Computed values

## CoSb2-type iridium pernitride, ε_[010] = +2.4%, uniaxial
GGA-PBEsol results
energy relative to the unstrained cell: 12.86 meV/atom
uniaxial stress, positive in tension: 18.41 GPa

## Hg2Zn2Se3Te (Cm), -1.2% biaxial strain in the (001) plane
GGA-PBEsol results
energy relative to the unstrained cell: 1.674 meV/atom
mean in-plane stress, positive in tension: -0.839 GPa

## CsH₂N (Cm), (100) biaxial strain, ε = -1%
r²SCAN results
energy relative to the unstrained cell: 0.238 meV/atom
mean in-plane stress, positive in tension: -0.210 GPa

## AcZn₂VN₄ (I4̄2m), ε_[001] = +1%, uniaxial
r²SCAN+rVV10+SOC results
energy relative to the unstrained cell: 0.342 meV/atom
uniaxial stress, positive in tension: 0.821 GPa

## RbMoSeO₆ (P312), ε_[112̄0] = +2%, uniaxial
PET-OMat-S (machine-learned potential) results
energy relative to the unstrained cell: 1.475 meV/atom
uniaxial stress, positive in tension: 1.564 GPa

## MgHg₂ZnSe₄ (R3m), ε_[0001] = +2.4%, uniaxial
rVV10 results
energy relative to the unstrained cell: 2.806 meV/atom
uniaxial stress, positive in tension: 1.345 GPa

## AlN (P42/mnm), +3% uniaxial strain along [110]
MEAM (force field) results
energy relative to the unstrained cell: 4.881 meV/atom
uniaxial stress, positive in tension: 4.744 GPa

## ordered Si₀.₅Sn₀.₅ (P6₃mc), (0001) biaxial strain, ε = -1.5%
r²SCAN+D3(BJ)+SOC results
energy relative to the unstrained cell: 6.086 meV/atom
mean in-plane stress, positive in tension: -2.480 GPa

## Si₇C (Pmm2), ε_[010] = -1.2%, uniaxial
mBEEF results
energy relative to the unstrained cell: 1.749 meV/atom
uniaxial stress, positive in tension: -2.704 GPa

## Al₃B₃As₄Sb₂ (P3m1), (0001) biaxial strain, ε = +0.75%
r²SCAN+SOC results
energy relative to the unstrained cell: 1.249 meV/atom
mean in-plane stress, positive in tension: 1.313 GPa

## Ta2O5 (Pmmn), -1% biaxial strain in the (001) plane
TM results
energy relative to the unstrained cell: 4.211 meV/atom
mean in-plane stress, positive in tension: -4.521 GPa

## RbY₂InS₄ (P6̄m2), (112̄0) biaxial strain, ε = +1%
CHGNet 0.3.0 (machine-learned potential) results
energy relative to the unstrained cell: 0.920 meV/atom
mean in-plane stress, positive in tension: 0.514 GPa

## ilmenite-type zinc metatitanate, (0001) biaxial strain, ε = +2.4%
PET-OMat-S (machine-learned potential) results
energy relative to the unstrained cell: 13.99 meV/atom
mean in-plane stress, positive in tension: 8.614 GPa

## Na2PbI4 (Cmmm), +2.4% biaxial strain in the (001) plane
PET-OMat-S (machine-learned potential) results
energy relative to the unstrained cell: 2.558 meV/atom
mean in-plane stress, positive in tension: 0.393 GPa

## CdGa2O4 (P-42m), -1.2% biaxial strain in the (001) plane
SevenNet-0 (machine-learned potential) results
energy relative to the unstrained cell: 1.726 meV/atom
mean in-plane stress, positive in tension: -1.603 GPa

## Pb4SnTe5 (R-3m), -3% biaxial strain in the (0001) plane, other dimensions held
GGA-PBEsol results
energy relative to the unstrained cell: 20.04 meV/atom
mean in-plane stress, positive in tension: -3.468 GPa